Simulation summary

r2SCAN+U run on Ni17Rh2O20 (P-1), (213) surface, on: cation finished: energy change upon H₂O adsorption on a metal or metalloid ion = -1.25 eV, energy change upon NH₃ adsorption on a metal or metalloid ion = -1.70 eV
r2SCAN+rVV10 run on SeTe₃W₃ (R3̄) finished: magnetic moment per atom = 0.00 μB/atom
DFT-r2SCAN run on GaO₈RbSb₂Zn (P4₂/m) finished: shear modulus = 49 GPa, tensile modulus = 130 GPa
DFT-r2SCAN run on Ca₃O₈V₂(310) surface (C2/m) finished: surface formation energy = 0.72 J m-2
DFT-PBEsol run on βII-Li₃O₄V(230) surface finished: surface formation energy = 0.49 J m-2
DFT-r2SCAN run on CPt₂W₂ (R3̄m) finished: shear modulus = 94 GPa, tensile modulus = 254 GPa
DFT-r2SCAN run on NbRe₂Ta₂(001) surface (I4/mmm) finished: E_vac − E_F = 4.24 eV
DFT-HSE06 run on Ge₇NbSc₁₃Se₇ (R3) finished: theoretical density = 5.01 g cm⁻³, formation energy ΔE_cp relative to the most competing phases = 66 meV per atom